Simulation summary

When the gas-phase dissociation Mg(OH)(OEt)⁺ → Mg(OH)⁺ + OEt is calculated with ωB97M-V//ωB97X-D3(BJ) (remark: not checked against measurements; a structure keeps a stray imaginary mode), the dissociation energy at 0 K is 2.37 eV. We ran ωB97M-V//ωB97X-D3(BJ) on the gas-phase dissociation EtCOMe⁺ → CH3CHC(O)CH3 + H⁺ (parent molecule: 2-butanone) (remark: not checked against measurements) and found that its dissociation energy at 0 K is 7.89 eV. When the gas-phase dissociation SnH3(OSiMe3)⁺ → SnH3 + OSiMe3⁺ (rearranged) is calculated with ωB97M-V//ωB97X-D3(BJ) (remark: not checked against measurements), the dissociation energy at 0 K is 1.11 eV. We ran ωB97M-V//ωB97X-D3(BJ) on the gas-phase dissociation GaCl(NMe2)⁻ → GaCl⁻ + NMe2 (remark: not checked against measurements) and found that its dissociation energy at 0 K is 2.99 eV.